Computed values

Q: What does r²SCAN+rVV10 give for the etch step (*O)3Si(OH) + HF(g) + NH3(g) → (*O)2SiF(OH) + *OH + NH3(g) (HF breaking the Si-O back bond, with NH3 as the proton's relay) on amorphous SiO2 carrying 2.1 O-bound trimethylsilyl groups and 2.1 OH on each square nanometer (scission of the 1.61 Å bond at the Si with starting Si-O bonds of 1.60, 1.61, 1.62 and 1.65 Å, in-plane cell area 1.45 nm²) (remark: one patch of a glass that a learned potential made; one site of one small amorphous model)?
A: The calculated gap of the thin slab with its surface states (before the step) is 5.60 eV and the calculated gap of the thin slab with its surface states (after the step, with any gaseous product gone) is 5.64 eV.

Q: What does DFT-r2SCAN give for the silicon interstitial in rhombohedral barium titanate?
A: The distance from the Si atom to its nearest neighbour, O (charge +4) is 1.68 Å and the distance from the Si atom to its nearest neighbour, O (charge +2) is 1.62 Å.

Q: What does binary-encounter-Bethe (BEB) theory on G0W0 levels//ωB97X-D3(BJ) give for gaseous RuCpMe(CO)2 (name: dicarbonyl(cyclopentadienyl)(methyl)ruthenium) (remark: not checked against measurements)?
A: The total electron-impact ionization cross section at 70 eV is 27.3 Å², the total electron-impact ionization cross section at 100 eV is 26.9 Å², the total electron-impact ionization cross section at 200 eV is 21.7 Å², the total electron-impact ionization cross section at 500 eV is 13.0 Å² and the total electron-impact ionization cross section at 1000 eV is 7.93 Å².

Task: estimate the DFT-r2SCAN result for a suspended (100)-oriented film, 2.93 nm in thickness, of TiSi (titanium monosilicide) in Pnma (slab of 36 atomic layers cleaved to leave Ti 0.86 Å above the underlying Si plane on each face) (remark: not checked against measurements).
Answer: excess energy over the bulk crystal (0 K) 0.156 eV/atom and excess energy per nominal surface area (0 K) 2.48 J/m²

Q: What does rev-vdW-DF2 give for an ordered monolayer of the carboxylic acid C7H6O2 (R-COOH → RCOO* + H*, R = phenyl, H* on a surface anion) on bare GeO2(110) in the rutile structure (coverage 2.8 molecules nm⁻², 1 per surface cell) (remark: this kind of calculation missed its lab check; sensitive to the slab's thickness; such changes were mostly too negative)?
A: The change in work function on coating (the step in the vacuum level, with no band bending) is -3.04 eV.

Q: What does DD-PBE0 on HSE06 geometries give for Ge on C's site next to Mg on C's site in C in Fd-3m (charge +1, spin 1/2, about Cs symmetry, nucleus: Ge with 4 C at 1.85 to 2.35 Å and 1 Mg at 2.25 Å, part of the defect, 2.45 Å from the atom with the most spin) (remark: the isotropic part lacks core polarization)?
A: The isotropic ⁷³Ge hyperfine coupling a is 19.3 MHz and the axial ⁷³Ge hyperfine coupling b (A∥ = a + 2b) is 1.01 MHz.

Q: What does r²SCAN+rVV10 give for one CO2 molecule in non-crystalline TiSi2O6 (at one cell's bottleneck, in a ring of 1 Ti, 7 Si and 8 O atoms, centred 1.98 Å from the nearest atom of the undisturbed glass, closest contact C to O 2.42 Å, at the transition state) (remark: a learned potential made the glass; for the intact gas, which may also react with the glass)?
A: The harmonic wavenumber of the guest with the glass held still (7th highest mode) is 220 cm-1 and the harmonic wavenumber of the guest with the glass held still (8th highest mode) is 200 cm-1.

Q: What does HISS give for a pair made of a lanthanum-for-aluminum substitution and an oxygen vacancy defect in α-alumina in R-3c (M_tot = 0 μ_B at q = 0, M_tot = 1 μ_B at q = -1) (remark: this method missed its lab check)?
A: The transition level above valence band (0/-1) is 7.69 eV and the transition level below conduction band (0/-1) is 1.75 eV.

Task: estimate the PBEsol on rescaled r²SCAN geometries result for an added fluorine atom in amorphous Ru70Ta30 (averaged over structural models, half occupation of the deepest site at equilibrium with ideal-gas F2) (remark: not checked against measurements; the glass itself settled at a site, which makes this unsure; a most stable site has a host atom moved to another place, and a lower one may have been missed; a learned potential made the glass).
Answer: log10 of the gas pressure in bar (25 °C) -47.2, log10 of the gas pressure in bar (100 °C) -36.0 and log10 of the gas pressure in bar (400 °C) -16.3

Task: estimate the DFT-r2SCAN result for a (0001)-oriented surface of MoC (molybdenum monocarbide) in P-6m2 (WC-structured slab, 16.9 Å thick, cut with steps, 5.82 by 5.82 Å periodic cell, inter-axis angle 60°, on one of the two faces, the topmost C atom).
Answer: Bader charge -0.88 e and shortest C-C distance 1.367 Å

Q: What does r²SCAN+rVV10//rev-vdW-DF2 give for CH2CH2OH on the Ru(0001) surface at a 2,4-dimethylpentadienyl precoverage of 1.3 nm⁻² (1.59 nm² cell, dmpd: 2,4-dimethylpentadienyl) (remark: the same calculation in rev-vdW-DF2 missed its lab check on clean surfaces; the clean surface's cell may differ in width)?
A: The change in adsorption energy from the clean surface (positive if weaker) is 0.24 eV.

Q: What does HSE06 on r²SCAN geometries give for Ge (Fd-3m) substitutionally doped with 1.4×10²¹ cm⁻³ Be (3.12 at.%) (neutral dopants in a periodic supercell, undoped r2SCAN lattice parameters, without SOC, CBM taken at L) (remark: not checked against measurements)?
A: The shift on doping of the lowest level into which the conduction band edge splits is 0.079 eV, the spectral weight of the lowest level into which the conduction band edge splits is 74 %, the shift on doping of the second-lowest level into which the conduction band edge splits is 0.456 eV and the spectral weight of the second-lowest level into which the conduction band edge splits is 20 %.

Q: What does DFT-r2SCAN give for an O atom (bonded to 4 In; to 3 In without the defect; 3.08 Å from the defect) at an O vacancy holding two H (charge +2; as one H on metal and a hydroxyl; the missing O was bonded to 3 In and 1 Zn; nearest metals In at 2.1 Å, In at 2.1 Å, In at 2.6 Å, Zn at 2.9 Å and In at 3.2 Å) in amorphous oxide of In and Zn in the atomic ratio 2:1 (remark: not checked against measurements; a learned potential made the glass; without the cell's charged background, about 0.2 eV higher per unit of positive charge; with the core hole its sign may differ)?
A: The initial-state O 1s binding-energy shift (relative to its element's mean in the defect-free film) is 0.17 eV and the initial-state O 1s binding-energy shift (relative to the same atom without the defect) is 0.34 eV.

Task: estimate the ωB97M-V//ωB97X-D3(BJ) result for gaseous In(NH2)(NHtBu) (name: amido(tert-butylamido)indium) (remark: not checked against measurements).
Answer: adiabatic electron affinity 1.90 eV

Task: estimate the RPBE result for P-for-Ni substitution at the fluorite NiSi2 Σ3 (111)[1-10] STGB (solute coverage of one atom per 0.88 nm²) (remark: not checked against measurements; the solute relaxes over 1 Å off that site).
Answer: segregation energy from a substitutional site in bulk NiSi2 (negative if bound) (most stable site) -1.60 eV

Task: estimate the DFT-r2SCAN result for the C vacancy (V_C) near the SiO2/4H-SiC(1-100) interface (2.0 Å into the 4H-SiC from interface 1, at a site bonded to 4 Si, Fermi level at the VBM of 4H-SiC, against graphite) (remark: one site in one model; the defect moves or rebonds away from this site; not checked against measurements).
Answer: formation energy (charge +1) 3.06 eV

Q: What does PBEsol on HSE06 geometries give for a pair made of a lanthanum-for-zirconium substitution and a lanthanum-for-zirconium substitution in HfZrO4 (HZO) in Pc (polar orthorhombic phase, Hf and Zr in alternate (001) planes, charge -1, spin 1/2, about C1 symmetry, nucleus: Zr with 7 O at 2.02 to 2.28 Å, 2.12 Å from the atom with the most spin) (remark: this charge is never the stable one; the isotropic part is numerically unsure by about 3 MHz; the isotropic part lacks core polarization)?
A: The isotropic ⁹¹Zr hyperfine coupling a is 10.8 MHz.

Task: estimate the binary-encounter-Bethe (BEB) theory on G0W0 levels//ωB97X-D3(BJ) result for gaseous Mg(NH2)(OtBu) (name: amido(tert-butoxo)magnesium) (remark: not checked against measurements).
Answer: electron-impact ionization rate coefficient (Maxwellian electrons, kT = 2 eV) 5.8e-16 m³/s, electron-impact ionization rate coefficient (Maxwellian electrons, kT = 3 eV) 4.4e-15 m³/s, electron-impact ionization rate coefficient (Maxwellian electrons, kT = 5 eV) 2.8e-14 m³/s and electron-impact ionization rate coefficient (Maxwellian electrons, kT = 10 eV) 1.4e-13 m³/s

Task: estimate the rev-vdW-DF2 result for Rh in place of one Si atom 0.6 Å below the Co/Si-terminated CoSi(100) surface.
Answer: height of Rh above the clean surface's top atoms -0.64 Å, displacement of Rh from the lattice site 0.05 Å, distance from Rh to the nearest Co 2.36 Å, distance from Rh to the nearest Si 2.59 Å, Bader charge of Rh -0.35 e and largest displacement of a host atom 0.16 Å

Q: What does ωB97M-V/SMD//B3LYP-D4 give for the aqueous-phase hydrolysis of the Ti-O linkage by water in the Ti(OH)3-OTi(OH)3 cluster representing TiO2 (no extra explicit waters, [etchant] = 1 mol/L, by hydrolysis) (remark: this method missed its lab check; the metal has fewer neighbors than in many solids, so may react far more easily than its film; the metal may hold too few waters; ωB97M-V's barriers on metals are below measured ones; forms with a further bridge, which can be much lower, were left out)?
A: The gas-phase electronic part of the Gibbs energy barrier at 25 °C is -7.0 kJ/mol, the continuum solvation part of the Gibbs energy barrier at 25 °C is 17.0 kJ/mol, the zero-point part of the Gibbs energy barrier at 25 °C is 7.1 kJ/mol, the thermal enthalpy part of the Gibbs energy barrier at 25 °C is -4.1 kJ/mol and the entropic (-TΔS) part of the Gibbs energy barrier at 25 °C is 32.7 kJ/mol.

Q: What does RPBE//rev-vdW-DF2 give for SiHCH3(a) → SiCH3(a) + H(a) on the Si-terminated (110) face of Mo5Si3 (remark: not checked against measurements)?
A: The reaction energy (each species adsorbed separately) is -0.31 eV.

Task: estimate the RPBE//rev-vdW-DF2 result for cyclo[CH2CH2CH2CH2CH2CH]* → cyclo[CH2CH2CH2CH2CHCH]* + H* on the Si/Ti-terminated C54-TiSi2(131) surface (axes a < b < c).
Answer: activation barrier from the adsorbed reactant 0.91 eV

Task: estimate the optB88-vdW on rev-vdW-DF2 geometries result for an ordered monolayer of the sulfonic acid C10H5F17O3S (R-SO3H → RSO3* + ½ H2, R = 1H,1H,2H,2H-perfluorodecyl) on bare (110)-oriented RuAl surface (remark: not checked against measurements; r2SCAN+rVV10's magnetism here may be an artefact; a small difference, which magnifies errors).
Answer: reaction energy per added molecule (on going from 2.28 to 2.66 per nm², negative if favourable) -3.4 eV and reaction energy per added molecule (on going from 2.66 to 3.19 per nm², negative if favourable) -3.4 eV

Task: estimate the harmonic transition-state theory on rev-vdW-DF2 result for the dissociation of adsorbed H2 into 2 adsorbed H on Si-terminated CoSi2(111) precovered with Cl at 9.9 atoms/nm² (A = 1.12 nm²) (remark: this method missed its lab check on clean surfaces' barriers; the surface itself rearranges; the layer rearranges into a lower form than its reference; the layer has a lower arrangement that the search missed; the barrier may be too high, as the path starts above the reactants' lowest state; counts from the reactant's rearranged layer; the top may be too high, as its layer is in a higher form than the reactant's; may include a further rebuilding of the surface; DFT didn't follow the whole path).
Answer: log10 of the forward rate constant in s⁻¹ (200 °C) -5.4, log10 of the forward rate constant in s⁻¹ (300 °C) -2.6 and log10 of the forward rate constant in s⁻¹ (400 °C) -0.6